{"compound": "cubic Co₃ZrB", "space_group": "No. 221", "method": "PBEsol", "remark": "doubtful: the average over energy may be far from the value at the Fermi level itself, and can even change the other way", "average DOS within approximately ±0.2 eV of the Fermi level [states/eV per atom]": 0.253}
{"compound": "hexagonal Sc₃LuB₈", "space_group": "No. 191", "method": "PET-OMat-S (machine-learned potential)", "volume per atom [Å3/atom]": 10.4}